DFT results

r2SCAN gives S substituting for O (site 2 of 4) in FeNbO4 [C2/m] (1 in 24) (remark: not the ground state) a net magnetic moment of the simulation cell (spin only) of 30 Bohr magnetons and a maximum atom-resolved spin moment of 4.028 Bohr magnetons.

r2SCAN gives the IrCs₂Cl₄Br₂(100) surface [I4/mmm] (3.7 Å film) an average nearest-neighbor distance ⟨dNN⟩ of 2.624 Å, a slab thickness d between the centres of the outermost atoms of 3.308 Å and a shortest nearest-neighbor distance of 2.351 Å.